With DFT (r2SCAN), we obtain for a random alloy of CuAl0.25Fe0.75S2 (space group I-42d) a mean absolute spin magnetic moment within Fe atomic spheres of 3.39 μ_B.